Simulation summary

formula	case	functional	remark	¹⁷O quadrupolar coupling constant C_Q [MHz]
amorphous InGaZnO4	O atom (bonded to 2 Ga and 1 Zn; 3.70 Å from the defect) at interstitial H (charge -1; as a hydroxyl; nearest metals Ga at 2.5 Å, Ga at 2.7 Å, In at 2.8 Å, Ga at 3.2 Å and Zn at 3.2 Å)	LAK on r2SCAN geometries	such values missed their lab check; a learned potential made the glass; it may ionize in a larger cell; metals trap two of the electrons, and in HSE06 such forms are almost never as stable as charge +1; includes a lasting rearrangement of the glass	4.00
amorphous indium gallium zinc oxide with an atomic ratio of In:Ga:Zn = 2:1:1	O atom (bonded to 2 In and 1 Ga; to 3 In and 1 Ga without the defect; 2.47 Å from the defect) at an O vacancy holding one H (charge +1; as H on metal; the missing O was bonded to 2 In and 1 Ga; nearest metals In at 2.1 Å, In at 2.4 Å, Zn at 2.6 Å, Ga at 2.7 Å and Zn at 3.1 Å)	HSE06 on r2SCAN geometries	such values missed their lab check; a learned potential made the glass	-4.49
a-In-Zn-O (cation ratio In:Zn = 1:1)	O atom (bonded to 2 In and 1 Zn; 3.44 Å from the defect) at interstitial H (charge +1; as a hydroxyl; nearest metals In at 2.6 Å, In at 2.6 Å, In at 2.7 Å, In at 2.8 Å and In at 2.8 Å)	LAK on r2SCAN geometries	such values missed their lab check; a learned potential made the glass; includes a lasting rearrangement of the glass	4.90
amorphous indium gallium zinc oxide with an atomic ratio of In:Ga:Zn = 3:1:1	O atom (bonded to 2 In and 2 Zn; 3.89 Å from the defect) at an O vacancy (charge +2; the missing O was bonded to 3 In; nearest metals In at 2.1 Å, In at 2.2 Å, In at 2.3 Å, In at 3.2 Å and In at 3.3 Å)	HSE06 on r2SCAN geometries	such values missed their lab check; a learned potential made the glass	2.98